DFT results

We ran MACE-MPA-0 (machine-learned potential) on GeHf<sub>2</sub>Li<sub>4</sub>O<sub>10</sub>Si (P-4m2, #115) and found that its softest optical mode frequency at q = 0 (negative if unstable) is -164.8 cm⁻¹.
We ran PET-OMat-S (machine-learned potential) on Zr4CAs4 (I4/mmm) (-2.4% biaxial strain in the (001) plane) and found that its strain energy is 12.98 meV per atom and its half-trace of the in-plane stress tensor (compression negative) is -3.499 GPa.
We ran DFT (PBEsol) on a 2D sheet of titanium oxybromide (TiOBr) and found that its cell parameter a is 3.336 Å, its lattice parameter b is 3.999 Å, its mean nearest-neighbour (NN) spacing is 2.187 Å and its distance between the outermost atomic planes is 5.131 Å.
When S<sub>8</sub>SnW<sub>3</sub> (Imm2, #44) is calculated with GFN1-xTB (tight binding), the volume per atom is 17.7 Å^3/atom.